DFT results

## Au₃Sb₄Tm₃ in #220
DFT (r2SCAN) results
remark: 4f levels left out
first-order pressure coefficient of the electronic gap: -3.8 meV/GPa
calculated ∂E_g/∂(ln V): 0.35 eV
calculated derivative of the smallest direct gap with respect to ln V: -1.16 eV
bulk modulus: 90.4 GPa

## Cu₂O₃Sr in #65
r²SCAN shifted to the HSE06 gap results
calculated absorption edge offset above E_g: 0.56 eV
lowest photon energy with direct absorption coefficient α_dir ≥ 10 μm⁻¹: 3.52 eV
α_dir(589 nm): 0.00 per μm
ideal solar cell efficiency for a 0.5 μm thick absorber with direct absorption only: 1.0 %

## IrMn₃Zr₂ in #166
DFT (r2SCAN) results
modulus of the Zr atomic spin moment with SO coupling: 0.28 Bohr magnetons
modulus of the Mn atomic spin moment with SO coupling: 3.19 Bohr magnetons
net spin magnetisation including spin-orbit coupling: 2.47 μB per formula unit

## CsO₄SrTa in #11
DFT (r2SCAN) results
m_h* (∥ b): 2.0 mₑ

## Mn₁₂P₇Zr₂ in #174
DFT (r2SCAN) results
Fermi-level DOS projected onto Zr 4d orbitals (per eV per Zr atom): 0.41
Fermi-level DOS projected onto Mn 3d orbitals (per eV per Mn atom): 0.47
Fermi-level DOS projected onto P 3p orbitals (per eV per P atom): 0.088

## C₂NZr₆ in #162
DFT (r2SCAN) results
volume per atom: 17.1 Å³/atom

## Sr2VS4 in Pnma
DFT (r2SCAN) results
volume per atom: 24.7 Å³/atom

## Br₆CsNp in #166
r²SCAN+U results
E above hull: 68 meV atom⁻¹
density: 4.50 g/cm^3